At the r2SCAN+rVV10 level, one Nb atom on defect-free freestanding single-layer 1H-WSe$_2$ (where it lands) (remark: this method missed its lab check) shows a distance from the sheet's mid-plane of 3.17 Å.
At the r2SCAN+rVV10 level, HfO$_2$ (polar orthorhombic Pca2₁) doped with Mn on 3.12% of the cation sublattice and charge-balanced by vacancies on 1.56% of O sites (stress-free, one quasi-random Hf31MnO63 cell, uniform polarization reversal with the polar and spacer layers swapping roles) (remark: not checked against measurements) shows an energy of the reversed state relative to the start, with the dopants left in place of 16.2 meV per formula unit and a spontaneous polarization (half the charge switched along c) of 51.4 μC/cm².
According to rev-vdW-DF2, an interstitial O atom beneath the Al$_3$Ti(110) surface with Al termination (the most weakly bound atom of an adsorbed layer of 10.0 O atoms/nm² (7 per cell), with the others left on the surface, most stable site 2.15 to 5 Å deep) (remark: the layer reconstructs the surface, and other reconstructions may be lower) has a vibrational frequency of O in the fixed host (lowest of three modes) of 341 cm⁻¹, a vibrational frequency of O in the fixed host (middle of three modes) of 365 cm⁻¹ and a vibrational frequency of O in the fixed host (highest of three modes) of 426 cm⁻¹.
According to RPBE on rescaled r2SCAN geometries, a freestanding [001]-oriented nanowire, 1.28 nm in diameter, of moly disilicide (space group #139) (75 atoms per repeat, as Mo25Si50) (remark: not checked against measurements) has an excess energy over the bulk crystal (0 K) of 0.556 eV/atom and an excess energy per nominal surface area (0 K) of 2.09 J/m².
According to HSE06 (partly with r2SCAN force constants) + T-matrix and Boltzmann transport, interstitial H in zinc-blende GaP (space group F-43m) (charge -1, no free-carrier scattering, 1e20 defects/cm³) (remark: the same calculation in r2SCAN missed its lab check on dopants that give free carriers; the defect's scattering is probably a little low; may not be converged in the phonon mesh) has a lattice thermal conductivity at 300 K (with only the defect's force-constant change, as if it had no mass) of 41.9 W/(m K).
According to HSE06 ΔSCF on r2SCAN+rVV10 geometries, a Si atom (in Cl5Si2; bonded to 2 Cl and Si, and to 3 O of the surface) of the adsorbed product of the step O-H* + Si2Cl6 → O-Si(SiCl3)Cl2* + HCl (SiCl3 = trichlorosilyl) on hydroxylated α-Al2O3(0001), with 15.3 bridging OH per nm² (coverage 0.73 per nm²) (remark: its lab check passed, but had no case like this; the product may have lower forms) has a core-level Si 2p3/2 binding energy (from the vacuum level of the adsorbate-free surface, calibrated to one measured line) of 106.44 eV.
According to DD-PBE0, the F_O defect in melt-quenched amorphous InGaZnO$_4$ (quench rate: 3 K/ps) (Fermi level at the conduction band minimum, against ½F2 and ½O2) (remark: a learned potential made the glass; not checked against measurements; some sites trap no further electrons) has a standard deviation over sites of the formation energy (charge +1) of 0.41 eV.
According to r2SCAN, P on N's site next to interstitial F in wurtzite GaN (space group P63mc) (charge +1) (remark: such values missed their lab check) has an initial-state N 1s binding-energy shift from the perfect crystal (mean over 2 atoms 2.9 Å from the defect's centre) of 0.40 eV, an initial-state N 1s binding-energy shift from the perfect crystal (mean over 2 atoms 3.0 Å from the defect's centre) of 0.18 eV, an initial-state N 1s binding-energy shift from the perfect crystal (one atom 3.3 Å from the defect's centre) of 0.61 eV, an initial-state N 1s binding-energy shift from the perfect crystal (mean over 2 atoms 3.5 Å from the defect's centre) of 0.20 eV, an initial-state N 1s binding-energy shift from the perfect crystal (one atom 3.7 Å from the defect's centre) of 0.70 eV and an initial-state N 1s binding-energy shift from the perfect crystal (one atom 4.9 Å from the defect's centre) of 0.62 eV.
At the LAK on r2SCAN geometries level, Ta-doped InGaZnO$_4$ (R3m, 25% of Ga sites substituted, 3.1×10²¹ cm⁻³) (crystal with Ga and Zn in separate layers, periodic array of neutral dopants, at the undoped r2SCAN lattice, no spin-orbit coupling) (remark: not checked against measurements; dopant states pin the Fermi level, so the carrier count is an estimate) shows a mean energy of the second-lowest majority-spin Ta d level in the conduction band (above the valence band edge) of 5.01 eV, a bottom of the second-lowest majority-spin Ta d level in the conduction band (above the valence band edge) of 4.35 eV, a top of the second-lowest majority-spin Ta d level in the conduction band (above the valence band edge) of 5.41 eV, a filling of the second-lowest majority-spin Ta d level in the conduction band of 0.0 % and a share on Ta of the second-lowest majority-spin Ta d level in the conduction band of 56 %.
At the PBEsol (partly with r2SCAN force constants) + T-matrix and Boltzmann transport level, magnesium on the aluminum site in aluminium nitride (charge -1, no free-carrier scattering, 1e20 defects/cm³) (remark: the same calculation in r2SCAN missed its lab check on dopants that give free carriers) shows a mean phonon-defect scattering rate from the mass change alone (2 THz) of 0.0013 ns⁻¹, a mean phonon-defect scattering rate from the mass change alone (3 THz) of 0.0068 ns⁻¹, a mean phonon-defect scattering rate from the mass change alone (4 THz) of 0.023 ns⁻¹, a mean phonon-defect scattering rate from the mass change alone (6 THz) of 0.17 ns⁻¹, a mean phonon-defect scattering rate from the mass change alone (8 THz) of 0.94 ns⁻¹ and a mean phonon-defect scattering rate from the mass change alone (12 THz) of 1.7 ns⁻¹.
At the HSE06 level, tin on the lead site in tetragonal lead(II) titanate (remark: the host's gap is unsure) shows a transition level above valence band (+2/0) of 1.01 eV and a transition level below conduction band (+2/0) of 2.13 eV.
At the HSE06 on r2SCAN geometries level, a Ga atom (neighbours O at 1.82, 1.86 and 1.99 Å; nearest metal Zn at 3.02 Å; 1.7 Å from the defect) with the most spin in its sphere at an O vacancy (charge +1; the missing O was bonded to 1 Ga and 2 Zn; nearest metals Ga at 1.7 Å, Zn at 2.0 Å, Zn at 2.3 Å, Ga at 3.2 Å and Ga at 3.5 Å) in amorphous gallium zinc oxide with an atomic Ga:Zn ratio of 1:2 (remark: a learned potential made the glass; this form is never the stable one in HSE06) shows a net s spin on the atom (in its PAW sphere) of 0.098 electrons, a net p spin on the atom (in its PAW sphere) of 0.096 electrons and a net d spin on the atom (in its PAW sphere) of 0.008 electrons.